InZr2Sc (I4/mmm) | r2SCAN, for its lowest face | E_surf 1.44 J m⁻² | work function 3.96 eV